Formula & Space group & Case & Theory & Calculated energy gap [eV] \\
\hline
Cu1 In1 Pd2 & Fm-3m, No. 225 & in the unit cell of HfPd2In & HSE06 & 0.00 \\